Calculated properties

rhombohedral Mg2VIn3S8 in R-3m, rhombohedral, point defect Mg_In^{×}, 28 atoms per supercell; DFT (PBEsol); average DOS within approximately ±0.4 eV of the Fermi level 0.260 states/eV per atom; spin polarization around the Fermi energy 98.67 %; total spin magnetic moment of the cell 3 μ_B; maximum local spin moment 1.394 μ_B
Fe5Al2Si in Fmmm; DFT (r2SCAN) (remark: doubtful: the average over energy may be far from the value at the Fermi level itself, and can even change the other way); average DOS within approximately ±0.4 eV of the Fermi level 0.531 states/eV per atom
rhombohedral Po2Bi2S in R-3m, rhombohedral, isolated sheet, 1-layer-thick film; rev-vdW-DF2; E_vac − E_CBM 4.48 eV
trigonal Co3Pt2NiSi3 in P3m1, trigonal; DFT (r2SCAN) (remark: without LO-TO splitting); top zone-centre optical mode 447 1/cm
Mg2Au in Pnma, neutral Mg vacancy (site 1 of 2), 24-atom cell, Mg-rich; DFT (PBEsol); formation enthalpy 1.23 eV
tetragonal Zr6PtPd in I4/mmm, tetragonal; DFT (PBEsol); average volume per atom 20.0 Å³/atom
trigonal Si5C3 in P3m1, trigonal, point defect V_Si^{×} (site 3 of 5), 32 atoms per supercell; HSEsol; average DOS within approximately ±0.4 eV of the Fermi level 0.086 states/eV per atom
V8Ni in I4/mmm, (100) surface, 13.0 Å film; MEAM (force field); surface energy σ 2.59 J m-2
(11-20) trigonal RbCdIrCl6 surface in P312, trigonal, film 9.8 angstroms in thickness; TASK; E_vac − E_CBM 4.85 eV
(100) tetragonal CaRuCuSi2 surface in I-4m2, tetragonal, film 11.9 angstroms in thickness; DFT (r2SCAN); average DOS within approximately ±0.2 eV of the Fermi level 0.480 states/eV per atom
WMo2S4Te2 in Cm; r2SCAN+D3(BJ); harmonic average of the effective mass of holes over crystal directions 0.968 m_0
wurtzite zinc selenide in P63mc, hexagonal, point defect Re_Zn, 1 out of 24; mBEEF; total spin magnetic moment of the cell 1 μ_B; maximum local spin moment 0.660 μ_B
trigonal Ba3Hf2ZrO9 in P-3m1, trigonal, point defect Ta_Hf, 1 out of 6; hybrid DFT (HSE06); calculated largest spacing between adjacent energy levels near the Fermi level 4.679 eV; calculated gap between the highest occupied and lowest unoccupied levels 0.000 eV
SrAuAs in P63/mmc, (11-20) surface, 11.1 Å film; HISS; E_vac − E_CBM 3.68 eV
(100) monoclinic Co3AlSi5 surface in C2/c, monoclinic, film 11.4 angstroms in thickness; hybrid DFT (HSE06) (remark: doubtful: it includes the strain energy of another functional's geometry); surface energy σ 1.94 J m-2
rhombohedral ordered InAs0.875Sb0.125 in R3, rhombohedral; hybrid DFT (HSE06) (remark: doubtful: the k-points may have missed a band edge, or a crossing of bands); calculated gap between the highest occupied and lowest unoccupied levels 0.024 eV